{"formula": "As₃Ni₅Sr", "sg": "Cmcm", "case": "neutral vacancy on the Ni sublattice, site 8f at 0 0.19 0.57, Ni-rich", "xc": "r²SCAN", "defect formation energy (no ionic relaxation) [eV]": 0.57, "change in net magnetisation [μ_B]": 0.0}